DFT results

In the lab, unstrained BeSiN2 (wurtzite, P63mc) shows a density of 3.24 g/cm³ (calculated from lattice parameters, X-ray). Calculations on chalcopyrite BeSiN2 in I-42d (+2% biaxial strain in the (110) plane) with DFT (r2SCAN) yield a lattice constant a of 4.081 Å, a lattice constant c of 8.282 Å, a density of 3.137 g/cm³, a mean distance to the nearest neighbour of 1.756 Å, a shortest distance from Si to its first shell of neighbours of 1.750 Å and a longest distance from Si to its first shell of neighbours of 1.761 Å.

With r2SCAN0+SOC, we obtain for InGa5AlP7 in R3m (on the lattice of InGa5AlAs7) a calculated band gap of 2.47 eV.

With DFT (r2SCAN), we obtain for S3Sc2 in R-3c, rhombohedral a static dielectric constant of 20.6.

With hybrid DFT (HSE06), we obtain for Cl3K2Rb in P-3m1, trigonal a density of 2.228 g/cm³, a mean distance to the nearest neighbour of 3.208 Å, a lattice constant a of 4.559 Å, a lattice constant c of 11.18 Å and a mean distance from the Cl site to its 6 nearest neighbours of 3.226 Å.